Computed values

At the r2SCAN+rVV10 level, Mg3CdO4 (Cmmm) shows a computed Eg of 3.0 eV.